First-principles data

formula & space group & method & remark & magnetization M [μB per atom] \\
\hline
KTeF$_5$ & Pbcm & r2SCAN & - & 0.0 \\
YPd$_3$Ga$_2$ & P6/mmm & r2SCAN & - & 0.0 \\
TlMn$_2$CrO$_6$ & P$\bar{1}$ & r2SCAN+rVV10 & - & 0.0 \\
RbSe & P$\bar{6}$2m & PBE & - & 0.0 \\
TmPd6Cu & Fm-3m & r2SCAN & 4f moments left out & 0.0 \\
Mn$_5$Ge$_3$N & P6$_3$/mcm & r2SCAN & - & 0.0 \\
Ra2SrMoO6 & Fm-3m & r2SCAN & - & 0.0 \\
CaRuP & P4/nmm & r2SCAN & - & 0.0 \\
YMnIr & Imma & r2SCAN & - & 0.0 \\
RbKPtC$_2$ & P$\bar{3}$m1 & r2SCAN & - & 0.0 \\
ZrTc$_2$ & Fd$\bar{3}$m & r2SCAN & - & 0.0 \\
NbH & Cccm & r2SCAN & - & 0.0 \\
Tl$_2$FeAlO$_4$ & I$\bar{4}$ & r2SCAN+U & - & 0.0 \\
AlBO$_3$ & C2/c & PBEsol & - & 0.0 \\
LiCu$_3$V$_4$O$_{12}$ & R3 & r2SCAN & - & 0.0 \\
Ga$_4$Hf$_3$O$_{12}$ & R3 & r2SCAN & - & 0.0 \\
KMn2H5 & I222 & r2SCAN & - & 0.0 \\
LaCu$_2$ & P6/mmm & PBE & - & 0.0 \\
TlSrCl$_3$ & Pnma & r2SCAN+rVV10 & - & 0.0 \\
CrZrF$_6$ & I4/mmm & r2SCAN+rVV10 & - & 0.0 \\
Zr$_2$Cu$_2$Pb & P4/mbm & r2SCAN & - & 0.0 \\
SrMn$_2$O$_4$ & P2$_1$/m & r2SCAN+U & - & 0.0 \\
Sc(OH)2Br & P63/mmc & r2SCAN+rVV10 & - & 0.0 \\
BaRu$_2$O$_6$ & P$\bar{3}$1m & r2SCAN & - & 0.0 \\